PBEsol gives tetragonal ordered Ni3In0.5Al0.25Ga0.25 (space group I4/mmm) (ε_biax = -0.8% in the (001) plane) an electronic DOS in a window of about ±0.4 eV centered on the Fermi energy of 1.042 states/eV per atom, a spin polarization near the Fermi level of -25.57 %, a largest single-site spin moment (m_max) of 0.318 μB, an E_strain of 1.014 meV per atom and a mean in-plane stress (negative in compression) of -1.566 GPa. r2SCAN+rVV10 gives orthorhombic intermetallic Mg3HfTi2Pt6 (space group Cmmm) an electronic DOS in a window of about ±0.4 eV centered on the Fermi energy of 0.397 states/eV per atom, a spin polarization near the Fermi level of 18.72 % and a largest single-site spin moment (m_max) of 0.640 μB. PBEsol gives trigonal Ga8N3Sb5 (space group P3m1) an electronic DOS in a window of about ±0.4 eV centered on the Fermi energy of 0.233 states/eV per atom. PBEsol predicts that rhombohedral intermetallic VPt2Al4 (space group R-3m) (+3% uniaxial deformation along [1-100], cell otherwise fixed) (remark: not the ground state) has an electronic DOS in a window of about ±0.4 eV centered on the Fermi energy of 0.506 states/eV per atom, a largest single-site spin moment (m_max) of 2.020 μB, an E_strain of 11.37 meV per atom and a uniaxial stress σ (positive in tension) of 7.649 GPa. AM05 predicts that NpNi2Si2 (space group I4/mmm) (+1.5% biaxial strain in the (110) plane) has an electronic DOS in a window of about ±0.4 eV centered on the Fermi energy of 2.156 states/eV per atom, a spin polarization near the Fermi level of 24.32 % and a largest single-site spin moment (m_max) of 3.315 μB. HSE03 predicts that orthorhombic silver zinc aluminum telluride Ag2ZnAlTe4 (space group Ama2) has an electronic DOS in a window of about ±0.4 eV centered on the Fermi energy of 0.311 states/eV per atom. HSE06 predicts that orthorhombic intermetallic Ti2NbCo8Al (space group Fmmm) (ε_biax = +2% in the (001) plane) has an electronic DOS in a window of about ±0.4 eV centered on the Fermi energy of 0.418 states/eV per atom. r2SCAN gives orthorhombic intermetallic Ti5Ni3Pd3Al (space group Imm2) (pressurized to 3 GPa) an electronic DOS in a window of about ±0.4 eV centered on the Fermi energy of 1.022 states/eV per atom. PBEsol gives CoIn4Ni8 (space group C2/m) an electronic DOS in a window of about ±0.4 eV centered on the Fermi energy of 1.020 states/eV per atom, a spin polarization near the Fermi level of -27.58 % and a largest single-site spin moment (m_max) of 1.490 μB. r2SCAN predicts that Ti3AlC2 (space group P63/mmc) (-1% biaxial strain in the (11-20) plane) has an electronic DOS in a window of about ±0.4 eV centered on the Fermi energy of 0.292 states/eV per atom, an E_strain of 3.128 meV per atom and a mean in-plane stress (negative in compression) of -4.026 GPa. optPBE-vdW predicts that orthorhombic intermetallic Fe14CoGa (space group Cmmm) has an electronic DOS in a window of about ±0.4 eV centered on the Fermi energy of 0.913 states/eV per atom, a spin polarization near the Fermi level of 6.77 % and a largest single-site spin moment (m_max) of 2.246 μB. PBEsol predicts that tetragonal intermetallic RhIn3 (space group P4_2/mnm) (ε_biax = +0.75% in the (110) plane) has an electronic DOS in a window of about ±0.4 eV centered on the Fermi energy of 0.331 states/eV per atom, an E_strain of 1.218 meV per atom and a mean in-plane stress (negative in compression) of 1.208 GPa. PBEsol gives orthorhombic ordered Zr0.75Ti0.25Se (space group Fdd2) (ε_biax = -2.4% in the (100) plane) an electronic DOS in a window of about ±0.4 eV centered on the Fermi energy of 0.464 states/eV per atom, an E_strain of 15.47 meV per atom and a mean in-plane stress (negative in compression) of -5.617 GPa. PBEsol predicts that monoclinic intermetallic V2RuIrRh8 (space group C2/m) (+2.4% shear, axes [100] and [010]) has an electronic DOS in a window of about ±0.4 eV centered on the Fermi energy of 0.925 states/eV per atom, an E_strain of 5.462 meV per atom and a shear stress τ of 5.492 GPa. GAM predicts that orthorhombic GaZn3Ir2Fe4Ru2Ti4 (space group Fmm2) (pressurized to 4 GPa) (remark: doubtful) has an electronic DOS in a window of about ±0.4 eV centered on the Fermi energy of 0.909 states/eV per atom, a spin polarization near the Fermi level of -59.23 % and a largest single-site spin moment (m_max) of 2.457 μB. mBEEF gives Ti2ZrMoSe8 (space group P2/m) an electronic DOS in a window of about ±0.4 eV centered on the Fermi energy of 0.296 states/eV per atom, a spin polarization near the Fermi level of 51.19 % and a largest single-site spin moment (m_max) of 1.917 μB. r2SCAN gives tetragonal intermetallic MgMnSn (space group P4/nmm) (ferromagnetic (001) planes stacked antiferromagnetically) an electronic DOS in a window of about ±0.4 eV centered on the Fermi energy of 0.464 states/eV per atom and a largest single-site spin moment (m_max) of 3.520 μB. SOGGA gives orthorhombic intermetallic Nb3Mo2Rh (space group Cmmm) an electronic DOS in a window of about ±0.4 eV centered on the Fermi energy of 0.713 states/eV per atom. LAK predicts that trigonal SnHf3Se7Te (space group P3m1) (ε_biax = +1.6% in the (0001) plane) (remark: doubtful: the average over energy may be far from the value at the Fermi level itself, and can even change the other way) has an electronic DOS in a window of about ±0.4 eV centered on the Fermi energy of 0.131 states/eV per atom. vdW-DF-cx predicts that trigonal hafnium zirconium niobium sulfide Hf2ZrNbS8 (space group P3m1) has an electronic DOS in a window of about ±0.4 eV centered on the Fermi energy of 0.236 states/eV per atom. PBEsol predicts that tetragonal niobium molybdenum oxide NbMo2O6 (space group P4_2/mnm) has an electronic DOS in a window of about ±0.4 eV centered on the Fermi energy of 0.405 states/eV per atom. WC gives orthorhombic intermetallic Pd5Sn (space group Pmmn) an electronic DOS in a window of about ±0.4 eV centered on the Fermi energy of 0.784 states/eV per atom. rev-vdW-DF2 gives rhombohedral Te3As4 (space group R-3m) (remark: doubtful: the k-mesh, or the interpolation on it, may be too coarse) an electronic DOS in a window of about ±0.4 eV centered on the Fermi energy of 0.211 states/eV per atom. PBEsol gives Ta8Nb2VMo (space group I4/mmm) an electronic DOS in a window of about ±0.4 eV centered on the Fermi energy of 1.277 states/eV per atom.